Simulation summary

We ran r²SCAN+rVV10 on Ba2AcAu3Si3 in P3m1 and found that its max. eigenvalue of the ωp tensor is 4.70 eV and its plasma frequency anisotropy (ωp,max − ωp,min) is 4.19 eV.

When low-temperature triclinic IrTe2 is calculated with r²SCAN+rVV10, the max. eigenvalue of the ωp tensor is 4.40 eV and the average basal-plane plasma frequency ωpl is 3.53 eV.